Simulation summary

[r2SCAN+rVV10] a 5-atom Zn cluster on W(110), lowest form found, unreacted with the surface (remark: this method missed its lab check): binding energy per atom against isolated adatoms (positive if bound) = 0.23 eV, energy to detach one atom as an isolated adatom = 0.36 eV, energy per atom relative to the bulk metal = -0.51 eV, binding energy per atom against free atoms (positive if bound) = 2.20 eV, energy to split into adsorbed clusters of 3 and 2 atoms = 0.54 eV
[rev-vdW-DF2] cluster of 3 Co atoms on Si(110) terminated by a single H on each top Si atom, lowest form found, including any reaction with the surface (remark: the same calculation in r2SCAN+rVV10 missed its lab check; it reacts with the surface, and a lower structure may well be missing): binding energy per atom against isolated adatoms (positive if bound) = 0.69 eV, energy per atom relative to the bulk metal = 1.28 eV, binding energy per atom against free atoms (positive if bound) = 3.89 eV
[DFT-PBEsol] antimony cluster containing 6 atoms, supported on molybdenum(110), lowest form found, unreacted with the surface (remark: the same calculation in r2SCAN+rVV10 missed its lab check): binding energy per atom against isolated adatoms (positive if bound) = -0.14 eV, binding energy per atom against free atoms (positive if bound) = 4.89 eV, energy to split into adsorbed clusters of 4 and 2 atoms = 0.09 eV, energy to split into adsorbed clusters of 3 and 3 atoms = -0.18 eV
[rev-vdW-DF2] a 5-atom Ag cluster on bare GaAs(110), lowest form found, unreacted with the surface (remark: the same calculation in r2SCAN+rVV10 missed its lab check; the flat form isn't level): binding energy per atom against isolated adatoms (positive if bound) = 0.46 eV, energy to detach one atom as an isolated adatom = 0.33 eV, energy per atom relative to the bulk metal = 0.70 eV, binding energy per atom against free atoms (positive if bound) = 2.07 eV, energy to split into adsorbed clusters of 3 and 2 atoms = 0.15 eV
[r2SCAN+rVV10] Ag_6 on TiN(111):O, with O in all sites of the next N layer, lowest form found, unreacted with the surface (remark: this method missed its lab check; an idealized termination): binding energy per atom against isolated adatoms (positive if bound) = 0.75 eV, energy to detach one atom as an isolated adatom = 1.29 eV, energy per atom relative to the bulk metal = 1.14 eV, binding energy per atom against free atoms (positive if bound) = 2.03 eV, energy to split into adsorbed clusters of 4 and 2 atoms = 1.68 eV, energy to split into adsorbed clusters of 3 and 3 atoms = 0.92 eV
[r2SCAN+rVV10] cobalt cluster containing 2 atoms, supported on rhodium(111), lowest form found, unreacted with the surface (remark: this method missed its lab check; the slab's magnetism may be an artefact): binding energy per atom against isolated adatoms (positive if bound) = 0.13 eV, energy to detach one atom as an isolated adatom = 0.27 eV, binding energy per atom against free atoms (positive if bound) = 3.95 eV
[DFT-PBEsol] 5-atom Ru cluster on bare Ta-terminated θ-TaN(0001), lowest form found, unreacted with the surface (remark: the same calculation in r2SCAN+rVV10 missed its lab check; a larger cell may hold a lower, longer shape): binding energy per atom against isolated adatoms (positive if bound) = -0.19 eV, energy to detach one atom as an isolated adatom = -0.09 eV, energy per atom relative to the bulk metal = 0.05 eV, binding energy per atom against free atoms (positive if bound) = 7.72 eV, energy to split into adsorbed clusters of 3 and 2 atoms = -0.14 eV
[r2SCAN+rVV10] Cu_4 on clean W-terminated WC(0001), lowest form found, unreacted with the surface (remark: this method missed its lab check): binding energy per atom against isolated adatoms (positive if bound) = 0.17 eV, energy to detach one atom as an isolated adatom = 0.28 eV, energy per atom relative to the bulk metal = 0.15 eV, binding energy per atom against free atoms (positive if bound) = 3.99 eV, energy to split into adsorbed clusters of 2 and 2 atoms = 0.64 eV
[r2SCAN+rVV10] a 4-atom Al cluster on bare tetragonal W2N(001), of the β-Mo2N type, lowest form found, unreacted with the surface (remark: this method missed its lab check; the program warned about an electronic state; the slab's magnetism may be an artefact; the surface is metastable, as it has a lower form): binding energy per atom against isolated adatoms (positive if bound) = 0.08 eV, energy to detach one atom as an isolated adatom = 0.08 eV, energy per atom relative to the bulk metal = -0.84 eV, binding energy per atom against free atoms (positive if bound) = 4.58 eV, energy to split into adsorbed clusters of 2 and 2 atoms = 0.57 eV
[RPBE] platinum cluster containing 5 atoms, supported on cobalt(0001), lowest form found, unreacted with the surface (remark: the same calculation in r2SCAN+rVV10 missed its lab check; a larger cell may hold a lower, longer shape): binding energy per atom against isolated adatoms (positive if bound) = 0.28 eV, energy to detach one atom as an isolated adatom = 0.40 eV, energy per atom relative to the bulk metal = 0.16 eV, binding energy per atom against free atoms (positive if bound) = 4.67 eV, energy to split into adsorbed clusters of 3 and 2 atoms = 0.38 eV
[rev-vdW-DF2] 3-atom Ag cluster on bare β-Si3N4(0001), lowest form found, unreacted with the surface (remark: the same calculation in r2SCAN+rVV10 missed its lab check; the surface is metastable, as it has a lower form; the flat form isn't level): binding energy per atom against isolated adatoms (positive if bound) = 0.27 eV, energy to detach one atom as an isolated adatom = 0.34 eV, energy per atom relative to the bulk metal = 0.43 eV, binding energy per atom against free atoms (positive if bound) = 2.33 eV
[DFT-PBEsol] rhodium cluster containing 5 atoms, supported on platinum(111), lowest form found, unreacted with the surface (remark: the same calculation in r2SCAN+rVV10 missed its lab check): binding energy per atom against isolated adatoms (positive if bound) = 0.76 eV, energy to detach one atom as an isolated adatom = 1.16 eV, energy per atom relative to the bulk metal = 1.12 eV, binding energy per atom against free atoms (positive if bound) = 5.56 eV, energy to split into adsorbed clusters of 3 and 2 atoms = 1.38 eV
[DFT-PBEsol] Cu6 cluster on freestanding monolayer MoS2 with one in 16 top S atoms missing, lowest form found, unreacted with the surface (remark: the same calculation in r2SCAN+rVV10 missed its lab check; each separated part has a vacancy of its own): binding energy per atom against isolated adatoms (positive if bound) = -0.24 eV, energy to detach one atom as an isolated adatom = -0.08 eV, energy to split into adsorbed clusters of 4 and 2 atoms = 0.03 eV, energy to split into adsorbed clusters of 3 and 3 atoms = 0.13 eV
[RPBE] 4-atom cobalt nucleus on the clean NiAl(110) surface, lowest form found, unreacted with the surface (remark: the same calculation in r2SCAN+rVV10 missed its lab check): binding energy per atom against isolated adatoms (positive if bound) = 0.37 eV, energy to detach one atom as an isolated adatom = 0.79 eV, energy per atom relative to the bulk metal = 1.03 eV, binding energy per atom against free atoms (positive if bound) = 3.32 eV, energy to split into adsorbed clusters of 2 and 2 atoms = 1.21 eV
[rev-vdW-DF2] iridium cluster (n = 4) on a bare monoclinic-phase HfO2(-111) substrate, lowest form found, unreacted with the surface (remark: the same calculation in r2SCAN+rVV10 missed its lab check; rests on an intact structure that is metastable against reacting with the surface): binding energy per atom against isolated adatoms (positive if bound) = 2.05 eV, energy to detach one atom as an isolated adatom = 2.68 eV, energy to split into adsorbed clusters of 2 and 2 atoms = 3.04 eV
[rev-vdW-DF2] Ta5 cluster adsorbed on monolayer WS2, lowest form found, unreacted with the surface (remark: the same calculation in r2SCAN+rVV10 missed its lab check): binding energy per atom against isolated adatoms (positive if bound) = 3.20 eV, energy per atom relative to the bulk metal = 2.81 eV, binding energy per atom against free atoms (positive if bound) = 5.44 eV
[DFT-PBEsol] a 5-atom Mo cluster on bare AlN(10-10), lowest form found, unreacted with the surface (remark: the same calculation in r2SCAN+rVV10 missed its lab check; a larger cell may hold a lower, longer shape): binding energy per atom against isolated adatoms (positive if bound) = 2.07 eV, energy to detach one atom as an isolated adatom = 2.86 eV, energy per atom relative to the bulk metal = 2.11 eV, binding energy per atom against free atoms (positive if bound) = 5.01 eV, energy to split into adsorbed clusters of 3 and 2 atoms = 2.37 eV
[DFT-PBEsol] a 5-atom Pd cluster on Ta(110), lowest form found, unreacted with the surface (remark: the same calculation in r2SCAN+rVV10 missed its lab check): binding energy per atom against isolated adatoms (positive if bound) = 0.08 eV, energy to detach one atom as an isolated adatom = 0.12 eV, energy per atom relative to the bulk metal = -1.01 eV, binding energy per atom against free atoms (positive if bound) = 5.45 eV, energy to split into adsorbed clusters of 3 and 2 atoms = 0.20 eV
[rev-vdW-DF2] 3-atom rhodium nucleus on the clean GaN(10-10) surface, lowest form found, unreacted with the surface (remark: the same calculation in r2SCAN+rVV10 missed its lab check): binding energy per atom against isolated adatoms (positive if bound) = 0.93 eV, energy to detach one atom as an isolated adatom = 1.16 eV, energy per atom relative to the bulk metal = 1.76 eV, binding energy per atom against free atoms (positive if bound) = 4.35 eV
[RPBE] manganese cluster containing 2 atoms, supported on copper(111), lowest form found, unreacted with the surface (remark: the same calculation in r2SCAN+rVV10 missed its lab check): binding energy per atom against isolated adatoms (positive if bound) = 0.02 eV, energy to detach one atom as an isolated adatom = 0.05 eV, binding energy per atom against free atoms (positive if bound) = 2.07 eV
[DFT-PBEsol] platinum cluster containing 6 atoms, supported on iridium(111), lowest form found, unreacted with the surface (remark: the same calculation in r2SCAN+rVV10 missed its lab check; a larger cell may hold a lower, longer shape): binding energy per atom against isolated adatoms (positive if bound) = 0.60 eV, energy to detach one atom as an isolated adatom = 1.06 eV, energy per atom relative to the bulk metal = 0.42 eV, energy to split into adsorbed clusters of 4 and 2 atoms = 1.62 eV, energy to split into adsorbed clusters of 3 and 3 atoms = 1.42 eV
[r2SCAN+rVV10] 2-atom Ru cluster on bare C54-TiSi2(001), lowest form found, including any reaction with the surface (remark: this method missed its lab check; may include a change of the surface itself; it reacts with the surface, and a lower structure may well be missing; the thin slab distorts; the surface is metastable, as it has a lower form): binding energy per atom against isolated adatoms (positive if bound) = -0.64 eV, energy per atom relative to the bulk metal = -0.15 eV, binding energy per atom against free atoms (positive if bound) = 6.82 eV
[DFT-PBEsol] a 4-atom Ta cluster on α-cristobalite SiO2(101) with 4.9 F per nm², lowest form found, unreacted with the surface (remark: the same calculation in r2SCAN+rVV10 missed its lab check; rests on an intact structure that is metastable against reacting with the surface): binding energy per atom against isolated adatoms (positive if bound) = 5.14 eV, energy to detach one atom as an isolated adatom = 6.96 eV, energy per atom relative to the bulk metal = 3.70 eV, binding energy per atom against free atoms (positive if bound) = 5.24 eV, energy to split into adsorbed clusters of 2 and 2 atoms = 6.97 eV
[rev-vdW-DF2] a 3-atom Ta cluster on hydroxylated α-Al2O3(0001), with 15.3 bridging OH per nm², lowest form found, unreacted with the surface (remark: the same calculation in r2SCAN+rVV10 missed its lab check; rests on an intact structure that is metastable against reacting with the surface): binding energy per atom against isolated adatoms (positive if bound) = 2.75 eV, energy to detach one atom as an isolated adatom = 4.46 eV, energy per atom relative to the bulk metal = 4.04 eV, binding energy per atom against free atoms (positive if bound) = 4.22 eV
[RPBE] 2-atom Ir cluster on bare CoSi2(111), ending in a Si-Co-Si trilayer, lowest form found, including any reaction with the surface (remark: the same calculation in r2SCAN+rVV10 missed its lab check; it reacts with the surface, and a lower structure may well be missing): binding energy per atom against isolated adatoms (positive if bound) = -0.65 eV, energy per atom relative to the bulk metal = 0.24 eV, binding energy per atom against free atoms (positive if bound) = 6.29 eV
[rev-vdW-DF2] Cu5 cluster adsorbed on monolayer MoSe2, lowest form found, unreacted with the surface (remark: the same calculation in r2SCAN+rVV10 missed its lab check): binding energy per atom against isolated adatoms (positive if bound) = 0.88 eV, energy to detach one atom as an isolated adatom = 1.32 eV, energy per atom relative to the bulk metal = 1.47 eV, binding energy per atom against free atoms (positive if bound) = 2.13 eV, energy to split into adsorbed clusters of 3 and 2 atoms = 1.59 eV
[DFT-PBEsol] 3-atom nickel nucleus on the clean MgO(100) surface, lowest form found, unreacted with the surface (remark: the same calculation in r2SCAN+rVV10 missed its lab check): binding energy per atom against isolated adatoms (positive if bound) = 1.03 eV, energy to detach one atom as an isolated adatom = 1.80 eV, energy per atom relative to the bulk metal = 2.34 eV, binding energy per atom against free atoms (positive if bound) = 3.12 eV
[r2SCAN+rVV10] nickel cluster containing 4 atoms, supported on silver(111), lowest form found, unreacted with the surface (remark: this method missed its lab check): binding energy per atom against isolated adatoms (positive if bound) = 0.71 eV, energy to detach one atom as an isolated adatom = 1.00 eV, energy per atom relative to the bulk metal = 1.53 eV, binding energy per atom against free atoms (positive if bound) = 3.32 eV, energy to split into adsorbed clusters of 2 and 2 atoms = 1.75 eV
[RPBE] 2-atom titanium nucleus on the clean ZrN(100) surface, lowest form found, unreacted with the surface (remark: the same calculation in r2SCAN+rVV10 missed its lab check): binding energy per atom against isolated adatoms (positive if bound) = 0.57 eV, energy to detach one atom as an isolated adatom = 1.13 eV, energy per atom relative to the bulk metal = 1.38 eV, binding energy per atom against free atoms (positive if bound) = 3.43 eV